{"compound": "YMnB₂", "space_group": "Pnma", "method": "r2SCAN, by a search for non-collinear orders", "net magnetisation with non-collinear spins allowed [μB per formula unit]": 0.00}